hexagonal La2O3 [P-3m1], C on O's site, net spin 0 μB at charge +6 and 1 μB at charge +5, in a metastable form at charge +6 by HISS (remark: one charge is never the lowest (negative U); an unsure charge correction; this method missed its lab check) → transition level above valence band (+6/+5) 3.40 eV, transition level below conduction band (+6/+5) 2.49 eV
CH₃CHCHC(CH₃)O* → CH₃CCHC(CH₃)O* + H* on θ-CuAl₂(101) (Al/Cu-terminated) by rev-vdW-DF2 (remark: not checked against measurements; the surface itself rearranges) → reaction energy (each species adsorbed separately) 0.38 eV
GaN(10-10), with one F on each top Ga and one H on each top N, after adsorbing 6.1 HF per nm², 0.99 nm² cell by HSE06//r²SCAN+rVV10 (remark: a rebuilt layer, which a real surface needn't reach) → highest occupied level of the slab's upper half (relative to vacuum) -9.43 eV, lowest unoccupied level of the slab's upper half (relative to vacuum) -5.50 eV
rutile GeO₂ [No. 136], oxygen divacancy (V_O–V_O), charge +1, spin 1/2, about C2h symmetry, nucleus: Ge with 4 O at 1.86 to 1.97 Å, with the most spin, mean of 2 alike by hybrid DFT (HSE06) (remark: the isotropic part lacks core polarization) → isotropic ⁷³Ge hyperfine coupling a -584 MHz, axial ⁷³Ge hyperfine coupling b (A∥ = a + 2b) -7.57 MHz
Nb on Hf's site near the interface of monoclinic HfO2(001) on amorphous SiO2, 1.0 Å into the monoclinic HfO2 from interface 2, at a site bonded to 7 O by hybrid DFT (HSE06) (remark: one site in one model) → net spin moment (charge state -1) 2 μB, length of the Nb atom's shortest bond, to O (charge state -1) 1.983 Å, intrinsic atomic orbital (IAO) charge of the Nb atom (charge state -1) 1.33 e, largest Hirshfeld spin of one atom, on Nb (charge state -1) 1.46 μB
Ta [Im-3m], P trapped at a vacancy, P next to 14 Ta by r²SCAN+rVV10 on rescaled r²SCAN geometries (remark: not checked against measurements) → binding energy of interstitial P to the vacancy (positive if they attract, without zero-point energy) 3.95 eV, binding energy of interstitial P to the vacancy (positive if they attract, with zero-point energy from r2SCAN) 4.01 eV
a regular Si-O bond near the interface of SiO2 on the polar faces of 4H-SiC (model 4), 1.4 Å into the amorphous SiO2 from interface 1, the Si face, (0001), of 4H-SiC against SiO2, total charge 0, reaction: Si-O + H2 → Si-H + H-O by r²SCAN+rVV10 (remark: one path at one site in one model; not checked against measurements) → energy of the initial state relative to the neutral site alone and H2 in the gas -0.11 eV, energy of the transition state relative to the neutral site alone and H2 in the gas 2.20 eV, energy of the final state relative to the neutral site alone and H2 in the gas 1.30 eV
amorphous In2O3, In atom (bonded to 5 O; 2.76 Å from the defect) at interstitial H (charge -1; as H on metal; nearest metals In at 1.9 Å, In at 2.8 Å, In at 2.8 Å, In at 3.1 Å and In at 3.5 Å) by DFT (r2SCAN) (remark: not checked against measurements; a learned potential made the glass; usually not the lowest form at this charge; without the cell's charged background, about 0.2 eV higher per unit of positive charge; with the core hole its sign may differ) → initial-state In 1s binding-energy shift (relative to its element's mean in the defect-free film) -0.45 eV, initial-state In 1s binding-energy shift (relative to the same atom without the defect) -0.06 eV